Compound	System	Method	Remark	Result
a-HfO2/a-InGa3Zn2O8 interface with a nearby oxygen vacancy	4.1 Å into the amorphous InGa3Zn2O8 from interface 1, at a site bonded to 1 Ga + 2 In	HISS	one site in one model; one charge is only metastable; the glass itself may hold the carrier; a nearby site is lower; a lower structure may be missing; the same calculation in HSE06 missed its lab check	trap energy ET − EV for the +2/+1 transition, with respect to the a-InGa3Zn2O8 valence band 3.87 eV
O-deficient site (V_O) with added S close to the a-Al2O3/a-InGa3Zn2O8 interface	0.3 Å into the amorphous InGa3Zn2O8 from interface 1	HSE06 hybrid DFT	one site in one model; a metastable level; includes a wider rearrangement of the stack; an unsure charge correction; this method missed its lab check	trap energy ET − EV for the +3/+2 transition, with respect to the a-InGa3Zn2O8 valence band 1.14 eV